DFT results

Calculations on P3121 BaZnO2(01-12) on Cmcm BaZnOS(010) with r2SCAN+rVV10 with HSE06 band edges yield a valence offset (film less substrate) of -0.377 eV and a conduction offset (film less substrate) of 0.225 eV.

With r2SCAN+rVV10, we obtain for a Mg(10-10) [P63/mmc]/RbCaF3(100) [Pm-3m] stack (remark: this method failed a lab check: work of separation) a work of separation of 0.568 J/m².

With r2SCAN+rVV10, we obtain for Cr(110)/Ti-ended PbTiO3(100) a spacing of 1.43 Å.

Calculations on SrGa2O4 (P21/c) with DFT (r2SCAN) yield a net moment of 0.00 μB/atom.

With r2SCAN+rVV10 with HSE06 band edges, we obtain for Rh(110) [Fm-3m]/CaTiO3(100) [Pnma] (remark: this method failed a lab check: a barrier's change between two metals on one substrate) an electron barrier of 0.483 eV and a hole barrier of 3.44 eV.

Calculations on BaCaGeS4 (P21/m) with hybrid DFT (HSE06) yield a complexity factor of the electrons in HSE06 of 1, an electron mass in HSE06, in the lightest direction of 0.51 mₑ, an electron mass in HSE06, in the heaviest direction of 1.22 mₑ, a least vertical distance from the electrons' band to the next, near its edge, in HSE06 of 0.10 eV, an assured complexity factor of the electrons in HSE06 of 1 and an assured density-of-states mass of the electrons in HSE06 of 0.82 mₑ.

Calculations on Ba2CaP2 (Cmcm) with r2SCAN+rVV10 yield a shear modulus of 17 GPa and a Young's modulus of 45 GPa.

With r2SCAN+rVV10, we obtain for Mo(110)/HfSiO4(100) a spacing of 1.97 Å.

Calculations on I4/mcm V5Si3(100) on P-3m1 BaMg2Sb2(10-11) with r2SCAN+rVV10 (remark: this method failed a lab check: work of separation) yield a work of separation of 1.83 J/m².

With r2SCAN+rVV10, we obtain for P63/mmc C(0001) on Pnma Sr2Si(001) (remark: this method failed a lab check: work of separation) a work of separation of 0.578 J/m².

With r2SCAN+rVV10, we obtain for a Hf5Al3N(10-10) [P63/mcm]/Cr2AlC(0001) [P63/mmc] stack a work of separation of 4.34 J/m², a shortest distance across of 2.33 Å and a contact potential of -0.0237 eV.

Calculations on ordered ZnSe0.25S0.75 (I-42m) with hybrid DFT (HSE06) yield a calculated least direct gap of 3.09 eV and a calculated band gap with spin-orbit coupling of 3.03 eV.

Calculations on an Ag2GeS3(100) [Cmc21]/ErAuSn(110) [F-43m] stack with r2SCAN+rVV10 yield a work of separation of 1.65 J/m², a shortest distance across of 2.55 Å and an interface dipole of 1.41 eV.

With r2SCAN+rVV10, we obtain for a ZrO2(001) [P42/nmc]/Ba2ZrO4(001) [I4/mmm] stack a work of separation of 1.15 J/m², a shortest distance across of 1.88 Å and an interface dipole of 3.01 eV.

With r2SCAN+rVV10 with HSE06 band edges, we obtain for a film of Y2O3(110) [Ia-3] on SnTe(110) [Fm-3m] a valence offset (film less substrate) of -3.48 eV and a conduction offset (film less substrate) of 1.94 eV.

Calculations on a CoPt(001) [P4/mmm]/GeAsSe(001) [Pnna] stack with r2SCAN+rVV10 yield a shortest distance across of 2.31 Å and an interface dipole of -0.506 eV.